Q: What does LAK on r2SCAN geometries give for an O atom (bonded to 1 In and 2 Ga; 2.48 Å from the defect) at an O vacancy (charge 0; the missing O was bonded to 3 In and 1 Ga; nearest metals In at 1.7 Å, Ga at 1.8 Å, In at 2.2 Å, In at 2.6 Å and Ga at 3.0 Å) in amorphous indium gallium oxide with an atomic In:Ga ratio of 1:1 (remark: such values missed their lab check; a learned potential made the glass)?
A: The ¹⁷O quadrupole coupling C_Q (eQV_zz/h) is 5.27 MHz.

Q: What does r2SCAN with semicore states give for an O atom (bonded to 2 In and 2 Zn at 1.90 to 2.24 Å) in a-In–Ga–Zn–O with cation ratio In:Ga:Zn = 1:1:2 (sample 8, generated by quenching, no defect introduced) (remark: such values missed their lab check; a learned potential made the glass)?
A: The ¹⁷O quadrupole coupling C_Q (eQV_zz/h) is 2.47 MHz.

Q: What does HSE06 on r2SCAN geometries give for an O atom (bonded to 3 Ga; 3.23 Å from the defect) at an O vacancy (charge 0; the missing O was bonded to 3 Ga; nearest metals Ga at 1.4 Å, Ga at 1.6 Å, Ga at 2.8 Å, Ga at 3.2 Å and Ga at 3.4 Å) in amorphous In-Ga oxide (In:Ga = 1:5) (remark: such values missed their lab check; a learned potential made the glass)?
A: The ¹⁷O quadrupole coupling C_Q (eQV_zz/h) is 4.62 MHz.

Q: What does HSE06 on r2SCAN geometries give for an O atom (neighbours In at 2.03 Å (which has 5 O), In at 2.11 Å (5 O), In at 2.19 Å (4 O); 2.59 Å from the defect) at an O vacancy (charge +2; the missing O was bonded to 3 In; nearest metals In at 2.3 Å, In at 2.5 Å, In at 2.8 Å, In at 3.0 Å and In at 3.1 Å) in amorphous In-Ga-Zn oxide (In:Ga:Zn = 4:1:1) (remark: such values missed their lab check; a learned potential made the glass)?
A: The ¹⁷O quadrupole coupling C_Q (eQV_zz/h) is 5.13 MHz and the electric field gradient asymmetry parameter is 0.46.

Q: What does LAK on r2SCAN geometries give for an O atom (bonded to 3 Ga; 3.66 Å from the defect) at interstitial H (charge -1; as a hydroxyl; nearest metals Ga at 2.4 Å, Ga at 2.7 Å, In at 2.8 Å, In at 3.0 Å and Ga at 3.1 Å) in a-In–Ga–Zn–O with cation ratio In:Ga:Zn = 1:4:1 (remark: such values missed their lab check; a learned potential made the glass; metals trap two of the electrons, and in HSE06 such forms are almost never as stable as charge +1)?
A: The ¹⁷O quadrupole coupling C_Q (eQV_zz/h) is 3.93 MHz.

Task: estimate the HSE06 on r2SCAN geometries result for an O atom (bonded to 2 In and 1 Ga; 2.96 Å from the defect) at an O vacancy holding two H (charge 0; as two H on metals; the missing O was bonded to 2 In and 1 Ga; nearest metals In at 1.8 Å, In at 2.1 Å, Ga at 2.9 Å, In at 3.2 Å and In at 3.5 Å) in a-In–Ga–Zn–O with cation ratio In:Ga:Zn = 10:1:1 (remark: such values missed their lab check; a learned potential made the glass).
Answer: ¹⁷O quadrupole coupling C_Q (eQV_zz/h) 5.55 MHz

Task: estimate the HSE06 on r2SCAN geometries result for an O atom (bonded to 3 In and 1 Zn; to 3 In and 2 Zn without the defect; 2.86 Å from the defect) at an O vacancy holding one H (charge -1; as H on metal; the missing O was bonded to 3 In and 2 Zn; nearest metals In at 1.8 Å, Zn at 2.1 Å, In at 2.3 Å, In at 2.8 Å and Zn at 2.9 Å) in amorphous indium zinc oxide with an atomic In:Zn ratio of 1:2 (remark: such values missed their lab check; a learned potential made the glass; it may ionize in a larger cell; metals trap two of the electrons, and in HSE06 such forms are almost never as stable as charge +1).
Answer: ¹⁷O quadrupole coupling C_Q (eQV_zz/h) 1.87 MHz

Q: What does HSE06 on r2SCAN geometries give for an O atom (bonded to 1 In and 2 Ga; 3.14 Å from the defect) at interstitial H (charge +1; as a hydroxyl; nearest metals Ga at 2.2 Å, Ga at 2.4 Å, Ga at 2.5 Å, In at 2.9 Å and Ga at 3.3 Å) in amorphous indium gallium oxide with an atomic In:Ga ratio of 1:2 (remark: such values missed their lab check; a learned potential made the glass)?
A: The ¹⁷O quadrupole coupling C_Q (eQV_zz/h) is 4.70 MHz.